When an inhibitor layer of trimethoxy(phenyl)silane (bound by SiPh(OMe)3 + H* → SiC8H11O2* + CH4O) on amorphous SiO2 with 4.1 OH per nm² (1.45 nm² cell) is calculated with rev-vdW-DF2//r2SCAN+rVV10 (remark: r2SCAN+rVV10 missed its lab check on layers' densities and losses; one patch of a glass that a learned potential made; the slab has a lower form; this layer may not form), the ΔE_rxn per added molecule, 0 → 0.7 nm⁻² is -0.93 eV, the ΔE_rxn per added molecule, 0.7 → 1.4 nm⁻² is -0.55 eV, the ΔE_rxn per added molecule, 1.4 → 2.1 nm⁻² is -0.57 eV and the ΔE_rxn per added molecule, 2.1 → 2.8 nm⁻² is -0.01 eV.
We ran optB88-vdW//r2SCAN+rVV10 on an inhibitor layer of hexamethyldisilazane (bound by SiMe3(NHSiMe3) → Si2C6H18N* + ½ H2) on bare Cu(111) surface (simulation cell cross-section 1.48 nm²) (remark: r2SCAN+rVV10 missed its lab check on layers' densities and losses; the full layer is unfavourable at 200 °C and 100 Pa; this layer may not form) and found that its ΔE_rxn per added molecule, 2 → 2.7 nm⁻² is -0.02 eV and its ΔE_rxn per added molecule, 2.7 → 3.4 nm⁻² is 2.08 eV.
When an ordered monolayer of the phosphonic acid C11H26NO3P (R-PO(OH)2 → RPO3H* + ½ H2, R = 11-aminoundecyl) on pristine Ru(0001) is calculated with optB88-vdW on rev-vdW-DF2 geometries (remark: not checked against measurements; a small difference, which magnifies errors), the grafting energy per additional molecule between grafting densities of 3.17 and 3.97 nm⁻² (negative = favourable) is -4.0 eV and the grafting energy per additional molecule between grafting densities of 3.97 and 4.54 nm⁻² (negative = favourable) is -4.0 eV.
We ran BEEF-vdW on rev-vdW-DF2 geometries on an ordered monolayer of the phosphonic acid C2H7O3P (R-PO(OH)2 → RPO3H* + ½ H2, R = ethyl) on bare (100)-oriented TiN surface (remark: not checked against measurements; a small difference, which magnifies errors) and found that its grafting energy per additional molecule between grafting densities of 3.20 and 3.74 nm⁻² (negative = favourable) is -2.1 eV and its grafting energy per additional molecule between grafting densities of 3.74 and 4.48 nm⁻² (negative = favourable) is -2.8 eV.
When an inhibitor layer of chlorotrimethylsilane (bound by SiMe3Cl + H* → SiC3H9* + HCl) on amorphous HfO2 with 6.7 OH per nm² (1.19 nm² cell) is calculated with rev-vdW-DF2//r2SCAN+rVV10 (remark: r2SCAN+rVV10 missed its lab check on layers' densities and losses; one patch of a glass that a learned potential made), the ΔE_rxn per added molecule, 0 → 0.8 nm⁻² is -0.21 eV, the ΔE_rxn per added molecule, 0.8 → 1.7 nm⁻² is -0.27 eV, the ΔE_rxn per added molecule, 1.7 → 2.5 nm⁻² is 0.03 eV and the ΔE_rxn per added molecule, 2.5 → 3.3 nm⁻² is 0.34 eV.
When an inhibitor layer of CF3C2H4SH (bound by CF3C2H4SH + OH* → C3H4SF3* + H2O) on amorphous Al2O3 with 7.2×10¹⁴ OH/cm² (simulation cell cross-section 1.11 nm²) is calculated with optB88-vdW//r2SCAN+rVV10 (remark: r2SCAN+rVV10 missed its lab check on layers' densities and losses; one patch of a glass that a learned potential made; the slab has a lower form), the ΔE_rxn per added molecule, 0 → 0.9 nm⁻² is -0.17 eV and the ΔE_rxn per added molecule, 0.9 → 1.8 nm⁻² is -0.25 eV.
When an inhibitor layer of 1-hexyne (bound by BuCCH → C6H9* + ½ H2) on bare W(110) surface (simulation cell cross-section 1.48 nm²) is calculated with rev-vdW-DF2//r2SCAN+rVV10 (remark: r2SCAN+rVV10 missed its lab check on layers' densities and losses), the ΔE_rxn per added molecule, 4 → 4.7 nm⁻² is -3.20 eV.
When an inhibitor layer of methanesulfonic acid (bound by MeSO3H + NH2* → CH3SO3* + NH3) on amorphous Si3N4 with 4.3 NH2 and 4.3 NH per 100 Å² of surface (simulation cell cross-section 1.16 nm²) is calculated with rev-vdW-DF2//r2SCAN+rVV10 (remark: r2SCAN+rVV10 missed its lab check on layers' densities and losses; one patch of a glass that a learned potential made; the slab has a lower form), the ΔE_rxn per added molecule, 0 → 0.9 nm⁻² is -1.02 eV, the ΔE_rxn per added molecule, 0.9 → 1.7 nm⁻² is -0.97 eV, the ΔE_rxn per added molecule, 1.7 → 2.6 nm⁻² is -0.73 eV, the ΔE_rxn per added molecule, 2.6 → 3.4 nm⁻² is -0.75 eV and the ΔE_rxn per added molecule, 3.4 → 4.3 nm⁻² is 0.10 eV.